## amorphous indium zinc oxide with an atomic In:Zn ratio of 2:1, In atom (neighbours O at 2.17, 2.18, 2.20, 2.24 and 2.27 Å; H at 1.84 Å; nearest metal In at 3.22 Å; 1.84 Å from the defect) at interstitial H (charge -1; as H on metal; nearest metals In at 1.8 Å, In at 2.0 Å, Zn at 2.9 Å, Zn at 3.1 Å and In at 3.4 Å)
LAK on r2SCAN geometries results
remark: such values missed their lab check, which had only other elements; a learned potential made the glass; usually not the lowest form at this charge
quadrupole coupling C_Q of ¹¹⁵In: 151 MHz
field-gradient asymmetry η: 0.81